Computed values

1. LaRuP in P63/mmc: PBEsol magnetization M 0.0 μ_B/atom
2. CsCoCrSe2 in I-4m2: r²SCAN magnetization M 0.4 μ_B/atom
3. Ba3TaBi2As3 in P63/mcm: r²SCAN magnetization M 0.0 μ_B/atom
4. K2LaS4Br in I-42d: r²SCAN magnetization M 0.0 μ_B/atom